{"formula": "polar orthorhombic (Pca21) Hf0.5Zr0.5O2 with Y on 12.5% of the cation sites and Mo on 6.25% of the cation sites", "case": "stress-free, one quasi-random Hf13Zr13Y4Mo2O64 cell, single domain, axis 1 the long one and 3 along the polarization as counted from fluorite", "xc": "DFT-HSE06", "remark": "not checked against measurements", "elastic constant C11 [GPa]": 253, "elastic constant C22 [GPa]": 356, "elastic constant C33 [GPa]": 356, "elastic constant C23 [GPa]": 111, "elastic constant C13 [GPa]": 66, "elastic constant C12 [GPa]": 96}
{"formula": "monoclinic ZrO₂", "case": "N_O–Ca_Zr center, charge +2, spin 1/2, on the O site with 3 Zr at a mean 2.09 Å, about C1 symmetry, nucleus: Zr with 7 O at 2.03 to 2.27 Å and 1 N at 2.58 Å, 2.58 Å from the atom with the most spin", "xc": "DFT-HSE06", "remark": "the isotropic part is numerically unsure by about 3 MHz; the isotropic part lacks core polarization", "principal ⁹¹Zr hyperfine value (smallest in size) [MHz]": -9.34, "principal ⁹¹Zr hyperfine value (middle in size) [MHz]": -10.6, "principal ⁹¹Zr hyperfine value (largest in size) [MHz]": -13.8}
{"formula": "amorphous Ga-Zn oxide (Ga:Zn = 5:1)", "case": "O atom (bonded to 2 Ga and 1 Zn at 1.83 to 2.01 Å), defect-free, quenched sample 7", "xc": "DFT-r2SCAN", "remark": "such values missed their lab check; a learned potential made the glass", "quadrupole coupling C_Q of ¹⁷O [MHz]": 6.35, "field-gradient asymmetry η": 0.20}
{"formula": "the reaction CH3CH2OH* → CH2CH2OH* + H* on Ru(0001) precovered with 2.0 CH2CHCHCH2 per nm²", "case": "1.02 nm² cell", "xc": "r²SCAN+rVV10//rev-vdW-DF2", "remark": "the same calculation in rev-vdW-DF2 missed its lab check on clean surfaces' barriers", "activation barrier from the adsorbed reactant [eV]": 0.76, "reverse activation barrier from the separately adsorbed products [eV]": 1.01}
{"formula": "amorphous In-Ga mixed oxide with a molar In-to-Ga ratio of 1:2", "case": "O atom (bonded to 1 In and 2 Ga; 2.33 Å from the defect) at interstitial H (charge -1; as H on metal; nearest metals Ga at 1.7 Å, In at 1.9 Å, In at 2.4 Å, Ga at 2.9 Å and Ga at 3.4 Å)", "xc": "DFT-r2SCAN", "remark": "not checked against measurements; a learned potential made the glass; usually not the lowest form at this charge; without the cell's charged background, about 0.2 eV higher per unit of positive charge; with the core hole its sign may differ", "initial-state O 1s binding-energy shift (relative to its element's mean in the defect-free film) [eV]": -0.13, "initial-state O 1s binding-energy shift (relative to the same atom without the defect) [eV]": -0.60}
{"formula": "HfN", "sg": "Fm3̄m", "case": "Rh diffusing interstitially", "xc": "DFT-r2SCAN", "Bader charge of Rh (at the transition state) [e]": -0.27, "magnetic moment of Rh (at the transition state) [μB]": 0, "relaxation volume (at the transition state) [Å³]": 24.8, "shortest Rh-N distance (at the transition state) [Å]": 2.06, "shortest Rh-Hf distance (at the transition state) [Å]": 2.20}
{"formula": "a 4-atom Nb cluster on bare cubic TaN(100), distorted", "case": "lowest heaped or upright form", "xc": "DFT-PBEsol", "remark": "a soft, vacancy-free slab, unlike the real crystal", "shortest Nb-Nb distance within the cluster [Å]": 2.54, "shortest distance to a surface N atom [Å]": 2.04, "net Bader charge on the cluster [e]": 0.91, "net Hirshfeld spin moment on the cluster [μB]": 2.0, "adhesion energy against the free cluster frozen in this shape (positive if bound) [eV]": 8.24}
{"formula": "bare a-InGaZnO₄ (amorphous InGaZnO₄) surface", "case": "band of the Ga-O stretch of O bonded to Al and Ga (mixed with the Al-O stretch of O bonded to Al and Ga; one mode per cell) at the reacting site after the step AlMe2* → AlMe* + Me* (earlier: AlMe3 monomer dissociates at its bond to Me), 1.2 nm² cell", "xc": "DFT-PBEsol", "remark": "not checked against measurements; one small patch, and a learned potential made the glass; the product may have lower forms", "infrared intensity (per cell, field normal to the surface) [km/mol]": 4.8}
{"formula": "reactant complex (RC) for the ligand-exchange reaction SiHCl(CH₃)₂ + Al(CH₃)₃ → SiH(CH₃)₃ + Al(CH₃)₂Cl in the gas phase", "case": "singlet", "xc": "ωB97M-V//ωB97X-D3(BJ)", "remark": "not checked against measurements", "enthalpy at 298 K relative to the separated reactants [kJ/mol]": -33.9}
{"formula": "aqueous [MoO(C5H7O2)(OH)2(H2O)]", "case": "distorted octahedral, doublet, ligand bound by 2 carbonyl O; ligand, in any protonation state: acetylacetonate", "xc": "B3LYP-D4/C-PCM with no outer waters", "highest harmonic wavenumber [cm-1]": 3835}
{"formula": "hydroxylated alpha-Al₂O₃ (11̄02) carrying 4.1 × 10¹⁴ terminal and 4.1 × 10¹⁴ bridging OH per cm²", "case": "band of the symmetric Si-C stretch of CH3 bonded to Si (one mode per cell) at the reacting site after the step O-H* + SiMe3(NMe2) → O-SiMe3* + HNMe2, 1.2 nm² cell", "xc": "rev-vdW-DF2", "remark": "not checked against measurements; the product may have lower forms", "infrared intensity (per cell, field normal to the surface) [km/mol]": 0.4}
{"formula": "Nb(110) (clean surface)", "case": "ordered monolayer of the carboxylic acid C7H6O2 (R-COOH → RCOO* + ½ H2, R = phenyl), 3.72 molecules per nm², 2 per cell", "xc": "rev-vdW-DF2", "remark": "this kind of calculation missed its lab check; such tilts were far too large; a carboxylate has bent over, and binds through its carbon too", "mean tilt of the tails from the surface normal [degrees]": 35}
{"formula": "the reaction Ti(N(CH3)2)2Cl2* → Ti(N(CH3)2)Cl2* + N(CH3)2* on Si-terminated C54-TiSi2(111) precovered with 7.3 CH3 per nm²", "case": "1.36 nm² cell", "xc": "rev-vdW-DF2", "remark": "this method missed its lab check on clean surfaces' barriers; the surface itself rearranges; the layer rearranges into a lower form than its reference; an adsorbed state may be short-lived; the layer has a lower arrangement that the search missed; counts from the reactant's rearranged layer; the top may be too high, as its layer is in a higher form than the reactant's; may include a further rebuilding of the surface; a lower path, on which other bonds change too, may exist", "activation barrier from the adsorbed reactant [eV]": 3.22}
{"formula": "acid hydrolysis of the Si–C bond in Si(OH)₃-CH₂Si(OH)₃ (a cluster model of SiC or SiCO) by H₃O⁺ in aqueous solution", "case": "3 further explicit waters, etchant at 1 mol/L, an alternative to the lowest path found, direct path with no adduct", "xc": "r²SCAN-D4/SMD//B3LYP-D4", "remark": "this method missed its lab check; probably too high, as the hydronium must stay beside the bond", "Gibbs energy barrier at 25 °C (largest rise from the reactants or any minimum reached first) [kJ/mol]": 147.7}
{"formula": "In-site-doped InAs (F-43m) with 2.8×10²⁰ Tl atoms per cm³ (1.56% of that sublattice)", "case": "periodic array of neutral dopants, at the undoped r2SCAN+rVV10 lattice, no spin-orbit coupling", "xc": "LAK on r²SCAN geometries", "remark": "not checked against measurements", "shift of the valence band edge on doping (aligned at the host's cores) [eV]": 0.009, "spectral weight kept by the valence band edge [%]": 100, "share of the valence band edge on Tl [%]": 0.6, "shift of the conduction band edge on doping (aligned at the host's cores) [eV]": -0.025, "spectral weight kept by the conduction band edge [%]": 99, "share of the conduction band edge on Tl [%]": 1.6}
{"formula": "Si(100)-(2×1) with two H atoms per dimer, one at each end", "case": "N atom (in C9H24HfN3; bonded to 2 C and Hf; one of 3 alike) of the adsorbed product of the step Si-H* + Hf(NEtMe)4 → Si-Hf(NEtMe)3* + HNEtMe, coverage 0.85 per nm²", "xc": "PBEsol ΔSCF on r²SCAN+rVV10 geometries", "remark": "not checked against measurements; the product may have lower forms", "core-level N 1s binding-energy shift (relative to N bonded to 2 C and Hf in gaseous Hf(NEtMe)4) [eV]": -0.03}
{"formula": "monolayer NbOClI of NbOI₂ type, Cl-top and I-bottom", "case": "uniform polarization reversal at fixed lattice", "xc": "r²SCAN+rVV10", "remark": "not checked against measurements", "switching barrier [meV per 8-atom cell]": 12.85}
{"formula": "a-HfO₂/a-InGa₃Zn₂O₈ stack", "case": "Hf atom (bonded to 5 O at 1.94 to 2.41 Å and 1 F at 1.99 Å; bonded to the added F; 0.6 Å into the amorphous HfO2 from the interface) at an O vacancy with added F (charge +1; 1.1 Å into the amorphous InGa3Zn2O8 from the interface) in a stack", "xc": "PBEsol ΔSCF on HSE06 geometries", "remark": "atoms' shifts narrowly missed their lab check; one small model of the interface; includes a wider rearrangement of the stack; the frozen core made Hf's shifts 21% too large in test molecules", "core-level Hf 4f binding-energy shift (relative to the same atom without the defect) [eV]": -0.32, "initial-state part of the Hf 4f shift (relative to the same atom without the defect) [eV]": -0.46, "final-state (screening) part of the Hf 4f shift (relative to the same atom without the defect) [eV]": 0.14}
{"formula": "perovskite SrZrO3 with 1 La for Sr and 1 N for O in 8 formula units", "case": "lowest arrangement found, stress-free, space group Pm, pseudocubic axes a ≤ b ≤ c", "xc": "r²SCAN+rVV10", "remark": "not checked against measurements", "lattice constant a [Å]": 4.098, "lattice constant b [Å]": 4.101, "lattice constant c [Å]": 4.111, "volume per formula unit [Å³]": 69.09, "mean bond angle at the anions that join octahedra [degrees]": 154.7, "largest deviation of a cell angle from 90° [degrees]": 0.5}
{"formula": "WSe₂/In₂S₃ heterobilayer with polar α-In₂Se₃-type In₂S₃", "case": "2×2 on √3×√3 cells, rotated by 30°, the polar layer strained to fit, the polar layer's dipole towards WSe2, which lies on its fourfold side", "xc": "r²SCAN+rVV10", "remark": "not checked against measurements", "electrostatic potential step (vacuum above minus below) [V]": 1.672}
{"formula": "nonpolar Pbcn phase of Hf₀.₅Zr₀.₅O₂ with 6.25% cation-site Al and 3.12% anion-site Cl substitution", "case": "stress-free, one quasi-random Hf15Zr15Al2O62Cl2 cell", "xc": "HSE06 on r²SCAN+rVV10 geometries", "remark": "not checked against measurements", "highest filled level relative to the polar Pca21 phase's (aligned at the anions) [eV]": -0.31, "lowest empty level relative to the polar Pca21 phase's (aligned at the anions) [eV]": 0.13}
{"formula": "gas-phase conversion of MoBr₄ to Mo(SiCl₃)Br₃ via silylation by Si₂Cl₆ with release of SiBrCl₃", "xc": "r²SCAN-D4//ωB97X-D3(BJ)", "remark": "not checked against measurements", "activation enthalpy at 298 K (from separated reactants, triplet path) [kJ/mol]": 173.2}
{"formula": "Al₃Zr₄", "sg": "P6/mmm", "case": "C at a vacancy of Al near Al on Zr's site, replacing one 2d Zr atom", "xc": "PBEsol + defect scattering theory", "remark": "not checked against measurements; another form may be the real one", "residual resistivity in the dilute limit (averaged over directions) [μΩ cm per at.%]": 35.4}
{"formula": "ZrB2", "sg": "P6/mmm", "case": "Ga on Zr's site", "xc": "DFT-r2SCAN", "Bader charge of Ga [e]": 0.94, "magnetic moment of Ga [μB]": 0, "relaxation volume [Å³]": -2.9, "shortest Ga-B distance [Å]": 2.55, "shortest Ga-Zr distance [Å]": 3.12}
{"formula": "reaction Br2* → 2 Br* on Al-terminated γ-TiAl(110)", "xc": "harmonic transition-state theory on optB88-vdW//rev-vdW-DF2", "remark": "the same calculation in rev-vdW-DF2 missed its lab check on barriers; no saddle, as the path falls straight to the products; a reactant or product has no intact minimum", "log10 of the backward rate constant in s⁻¹ (300 °C, per site at unit coverages)": -6.9}
{"formula": "NbB₂", "sg": "P6/mmm", "case": "Sb diffusing interstitially", "xc": "DFT-r2SCAN", "remark": "not checked against measurements; the ideal crystal is unstable in this method", "migration barrier (within the (001) plane) [eV]": 1.98, "upper bound on the migration barrier (in all three dimensions) [eV]": 4.49, "solution energy at the highest saddle (against bulk Sb) [eV]": 15.81, "energy of the true interstitial above the lowest form, where it takes a host atom's site [eV]": 0.35, "migration barrier as a true interstitial, never resting on a host atom's site [eV]": 4.35}
{"formula": "a-In–Ga–Zn–O with cation ratio In:Ga:Zn = 3:1:2", "case": "Ga atom (bonded to 4 O; 3.33 Å from the defect) at an O vacancy holding one H (charge -1; as H on metal; the missing O was bonded to 1 In, 1 Ga and 2 Zn; nearest metals Ga at 2.0 Å, Zn at 2.1 Å, Zn at 2.1 Å, In at 2.5 Å and Ga at 3.3 Å)", "xc": "HSE06 on r²SCAN geometries", "remark": "such values missed their lab check; a learned potential made the glass; it may ionize in a larger cell; metals trap two of the electrons, and in HSE06 such forms are almost never as stable as charge +1", "quadrupole coupling C_Q of ⁷¹Ga [MHz]": 8.9}
{"formula": "the reaction Al(CH3CH(CH2)CH3)F2* → AlF2* + CH3CH(CH2)CH3* on Al-terminated D023-ZrAl3(110)", "xc": "r²SCAN+rVV10//rev-vdW-DF2", "remark": "the same calculation in rev-vdW-DF2 missed its lab check; the top lies below the separated reactants or products", "activation barrier from the adsorbed reactant [eV]": 0.58, "energy of the transition state relative to the gas-phase reactant [eV]": -1.83}
{"formula": "a Ga dangling bond (backed by three N) near the interface of Al2SiO5 on GaN(0001)", "case": "0.9 Å into the GaN from interface 1, the Ga face, (0001), of GaN against Al2SiO5, total charge 0, reaction: among the atoms of Ga• + H2, a step that breaks H-H and forms Ga-H", "xc": "LC-ωPBE", "remark": "one path at one site in one model; not checked against measurements", "energy of the initial state relative to the neutral dangling bond alone and H2 in the gas [eV]": 1.10}
{"formula": "amorphous In-Zn mixed oxide with a molar In-to-Zn ratio of 1:3", "case": "O atom (bonded to 2 In and 2 Zn; 2.53 Å from the defect) at an O vacancy with one H 3.4 Å away (charge -1; as H on metal; the missing O was bonded to 3 In and 1 Zn; the metals nearest to the vacant site are In at 1.7 Å, Zn at 2.0 Å, Zn at 2.2 Å, Zn at 2.7 Å and Zn at 3.0 Å)", "xc": "DFT-r2SCAN", "remark": "such values missed their lab check; a learned potential made the glass; it may ionize in a larger cell; metals trap two of the electrons, and in HSE06 such forms are almost never as stable as charge +1", "quadrupole coupling C_Q of ¹⁷O [MHz]": -2.81, "field-gradient asymmetry η": 0.28}
{"formula": "Ti(CH3CH(CH3)O)3(CH3C(CH3)O) adsorbed on Si/Ti-terminated Ti5Si3(0001)", "xc": "rev-vdW-DF2", "remark": "the program warned about an electronic state", "shortest bond from adsorbate Ti to surface Si [Å]": 2.86, "shortest bond from adsorbate Ti to surface Ti [Å]": 2.94, "shortest bond from adsorbate O to surface Ti [Å]": 2.04, "longest C-C bond length within the adsorbate [Å]": 1.53, "longest Ti-O bond length within the adsorbate [Å]": 2.12, "longest C-O bond length within the adsorbate [Å]": 1.51}
{"formula": "T-phase (P4mm) PbZr₀.₅Ti₀.₅O₃ (001) layer between two grounded Rh (001) contacts", "case": "16 cation planes thick, ending in (Zr,Ti)O2 below and PbO above, ordered alloy, fcc Rh strained to fit the film, single domain, polarized toward the top interface, planes counted from the interface that the polarization points away from", "xc": "r²SCAN+rVV10", "remark": "not checked against measurements; the electrode is strained by up to 6.0%", "density of states at the Fermi level in cation plane 13 [per eV per cation]": 0.00066, "density of states at the Fermi level in cation plane 14 [per eV per cation]": 0.0031, "density of states at the Fermi level in cation plane 15 [per eV per cation]": 0.025, "density of states at the Fermi level in cation plane 16 [per eV per cation]": 0.15}